{"compound": "H interstitial near the amorphous Al2O3/amorphous InGa3Zn2O8 interface", "system": "5.7 Å into the amorphous Al2O3 from interface 2, bonded to 1 O at charge +1, bonded to 2 Al at charge -1", "method": "TASK", "remark": "one site in one model; one charge is only metastable; the same calculation in HSE06 missed its lab check", "(+1/0) charge transition level above the a-InGa3Zn2O8 VBM [eV]": 4.89}
{"compound": "a Ga vacancy with added H near the interface of amorphous HfO2 on amorphous InGa3Zn2O8", "system": "3.0 Å into the amorphous InGa3Zn2O8 from interface 1", "method": "TASK", "remark": "one site in one model; one charge is only metastable; the glass itself may hold the carrier; the passivant doesn't stay bonded at the defect; the defect moves or rebonds away from this site; includes a wider rearrangement of the stack; its depth differs with its charge; the same calculation in HSE06 missed its lab check", "(+3/+1) charge transition level above the a-InGa3Zn2O8 VBM [eV]": -0.30}